CoSrF6 (space group R-3m, No. 166), ε_[1-100] = +0.75%, uniaxial | DFT (r2SCAN) | calculated band gap 0.7 eV
BiSb3Te4I4 (space group P3m1, No. 156) | r2SCAN+D3(BJ) | mean electron effective mass 0.43 m_e
Mg2BaSeS2 (space group Immm, No. 71) | HISS | calculated band gap 3.1 eV
Zn2Ge (space group Fm-3m, No. 225) | DFT (LDA) | formation energy 0.1 eV/atom
Ga6AsSb5 (space group Pmm2) | PET-MAD-S 1.6 (machine-learned potential) | volume 28 Å³/atom
TiPd4 (space group I4/m), on the lattice of TiCu4 | DFT-PBEsol | phonon-limited resistivity at 300 K 34 μΩ cm
Ba2TlInBr5Cl (space group P1) | DFT-PBEsol | mean electron effective mass 1.17 m_e
IrCdRbH6 (space group F-43m, No. 216) | BLYP+D3(BJ)+SOC (remark: without LO-TO splitting) | highest zone-center phonon frequency 1998 cm-1
Cd2CaRb2Te4 (space group C2/m, No. 12), constrained to the Cs2CaCd2Te4 lattice | DFT-PBEsol | calculated smallest direct gap 1.347 eV
RhCo4 (space group I4/m, No. 87), under biaxial strain of +1% in the (001) plane | DFT (LDA) | density of states within about 0.2 eV of the Fermi level 1.529 states/eV per atom | spin polarisation near the Fermi level -40.01 % | largest spin moment on one atom 1.673 μB
Mo5W (space group Cmmm) | PET-OMat-S (machine-learned potential) | highest zone-centre vibration of the computed cell 242.7 cm⁻¹
HgCs2Rb2P2 (space group R-3m, No. 166) | DFT-PBEsol | elastic constant C13 6.17 GPa | elastic constant C33 35.27 GPa | elastic constant C44 5.21 GPa | Poisson's ratio (Hill average) 0.293 | longitudinal speed of sound in a polycrystal 2.440 km/s | transverse speed of sound in a polycrystal 1.320 km/s
LaLiNaCsI6 (space group R3, No. 146) | DFT (r2SCAN) | volume 44 Å³/atom
TlCdCsCl6 (space group P312, No. 149) | MACE-MPA-0 (machine-learned potential) | bulk modulus 8 GPa
Al2GaB2Sb5 (space group Imm2, No. 44) | hybrid DFT (HSE06) | calculated band gap 0.6 eV
TiWAu (space group P-3m1) | DFT-PBEsol | phonon-limited resistivity at 300 K 50 μΩ cm
Hf2PbCaO6 (space group Imm2, No. 44), under biaxial strain of +3% in the (100) plane | hybrid DFT (HSE06) | calculated band gap 4.3 eV
LiRbO (space group P4/nmm, No. 129) | TPSS (remark: doubtful: it relaxed to a cell whose proportions differ from the given one's by over 8%) | formation energy -1.4 eV/atom
InLaSe2 (space group R3m, No. 160) | DFT-PBEsol | elastic Debye temperature 169.9 K
LuY2LaO6 (space group P3m1, No. 156) | DFT (r2SCAN) | lowest optical phonon at the zone centre (negative if imaginary) 67.70 cm⁻¹ | mean electronic relative permittivity 4.255 | long-wavelength refractive index (mean over directions) 2.063 | birefringence (extraordinary less ordinary index) -0.040
PtV3N (space group Pm-3m, No. 221) | PET-MAD-S 1.6 (machine-learned potential) | longitudinal speed of sound in a polycrystal 5.601 km/s | transverse speed of sound in a polycrystal 2.557 km/s | elastic Debye temperature 374.0 K
Tl2MnSnSe4 (space group I-42m) | TASK | net magnetic moment 0.0 μB/atom
Hf3Sb2 (space group R-3m, No. 166) | hybrid DFT (HSE06) | volume 24 Å³/atom
NbYSe4 (space group C2/c, No. 15), under biaxial strain of -2% in the (010) plane | DFT-PBEsol (remark: without LO-TO splitting) | highest zone-center phonon frequency 281 cm-1